Computed values

When TiReS2Se2 [P-6m2] (-2.25% biaxial strain in the (0001) plane) is calculated with LAK, the average DOS within approximately ±0.2 eV of the Fermi level is 0.477 states/eV per atom and the DOS spin polarization near E_F is 94.50 %.

When Rb₂CdHfSe₄ [P-6m2, hexagonal] (+1.5% biaxial strain in the (0001) plane) is calculated with DFT (PBE), the unit-cell parameter a is 4.794 Å, the length of lattice vector c is 14.67 Å, the volumetric mass density is 4.422 g/cm³, the mean distance to the closest neighbouring atom is 2.795 Å, the shortest Se–neighbor distance in the first coordination shell is 2.525 Å and the maximum distance from Se to its first-shell neighbors is 2.768 Å.

We ran DFT (PBEsol) on ordered Zr₀.₅Hf₀.₅N [R-3m, rhombohedral] and found that its average DOS within approximately ±0.2 eV of the Fermi level is 0.315 states/eV per atom and its average band velocity magnitude at E_F is 8.641 10⁵ m/s.

When NbRhCoAg [Pmmm, orthorhombic] (+2% biaxial strain in the (001) plane) is calculated with WC, the average DOS within approximately ±0.2 eV of the Fermi level is 0.273 states/eV per atom and the average band velocity magnitude at E_F is 3.620 10⁵ m/s.

When CaMgF₄ [Cmc2₁, orthorhombic] (at 4 GPa) is calculated with DFT (PBE), the mean atomic volume is 12.2 Å³ per atom.

We ran MACE-MPA-0 (machine-learned potential) on CdZn₆O₇ [C2/m, monoclinic] and found that its mean atomic volume is 10.7 Å³ per atom.

We ran LAK on ordered In₀.₂Ga₀.₈N [I-4m2, tetragonal] and found that its mean atomic volume is 12.6 Å³ per atom.

We ran MACE-MPA-0 (machine-learned potential) on antifluorite Mg₂Si and found that its enthalpy of formation is -0.11 eV/atom. When Mg2Si (Fm-3m) is measured, the formation enthalpy is -63.59 kJ/mol (cubic).